Simulation summary

crystal & space group & case & functional & result \\
\hline
orthorhombic Cs$_2$LiCu$_5$Se$_6$ & No. 31 & - & DFT-r2SCAN & lowest of the three principal plasma energies 1.72 eV; ratio of the two largest principal plasma energies (smaller/larger) 0.79; fraction of incident solar radiation absorbed by a flat surface 64 %; daylight transmittance at a film thickness of 200 nm 12 %; localized surface plasmon resonance quality factor −ε$_1$/ε$_2$ at 555 nm 0.00; optical reflectivity at a wavelength of 555 nm 6 % \\
Au2Al7N7 & P3m1 & - & DFT-r2SCAN & lowest of the three principal plasma energies 0.01 eV; ratio of the two largest principal plasma energies (smaller/larger) 1; fraction of incident solar radiation absorbed by a flat surface 69 %; daylight transmittance at a film thickness of 200 nm 2 %; localized surface plasmon resonance quality factor −ε$_1$/ε$_2$ at 555 nm 0.00; optical reflectivity at a wavelength of 555 nm 25 % \\
2H-TaS2 & P63/mmc & - & DFT-r2SCAN & lowest of the three principal plasma energies 1.27 eV; ratio of the two largest principal plasma energies (smaller/larger) 1; fraction of incident solar radiation absorbed by a flat surface 69 %; daylight transmittance at a film thickness of 10 nm 72 %; localized surface plasmon resonance quality factor −ε$_1$/ε$_2$ at 633 nm 0.00; optical reflectivity at a wavelength of 633 nm 22 % \\
Ca2YC6 & C2/m & - & DFT-r2SCAN & lowest of the three principal plasma energies 3.18 eV; ratio of the two largest principal plasma energies (smaller/larger) 0.88; fraction of incident solar radiation absorbed by a flat surface 56 %; daylight transmittance at a film thickness of 10 nm 94 %; localized surface plasmon resonance quality factor −ε$_1$/ε$_2$ at 633 nm 0.20; optical reflectivity at a wavelength of 633 nm 22 % \\
rhombohedral CaSc$_3$O$_2$N$_2$ & No. 166 & - & DFT-r2SCAN & lowest of the three principal plasma energies 1.23 eV; ratio of the two largest principal plasma energies (smaller/larger) 1; fraction of incident solar radiation absorbed by a flat surface 48 %; daylight transmittance at a film thickness of 10 nm 95 %; localized surface plasmon resonance quality factor −ε$_1$/ε$_2$ at 633 nm 1.68; optical reflectivity at a wavelength of 633 nm 50 % \\
monoclinic MgTi$_2$Ta$_2$N$_6$ & No. 5 & - & DFT-r2SCAN & lowest of the three principal plasma energies 3.58 eV; ratio of the two largest principal plasma energies (smaller/larger) 0.90; fraction of incident solar radiation absorbed by a flat surface 58 %; daylight transmittance at a film thickness of 200 nm 2 %; localized surface plasmon resonance quality factor −ε$_1$/ε$_2$ at 555 nm 0.00; optical reflectivity at a wavelength of 555 nm 26 % \\
tetragonal Y$_4$BiTiTe$_4$ & No. 87 & wavelength: 633, thickness: 10 & DFT-r2SCAN & lowest of the three principal plasma energies 1.41 eV; ratio of the two largest principal plasma energies (smaller/larger) 0.88; optical reflectivity at a wavelength of 633 nm 21 %; localized surface plasmon resonance quality factor −ε$_1$/ε$_2$ at 633 nm 0.00; CIE L* 56; CIELAB red–green component -1 \\
orthorhombic LiMg$_2$SbP & No. 63 & wavelength: 1064, thickness: 10 & DFT-r2SCAN & lowest of the three principal plasma energies 0.14 eV; ratio of the two largest principal plasma energies (smaller/larger) 0.47; width of the transparency window above the lowest plasmon 0.07 eV; optical reflectivity at a wavelength of 1064 nm 42 %; localized surface plasmon resonance quality factor −ε$_1$/ε$_2$ at 1064 nm 4.07; CIE L* 59 \\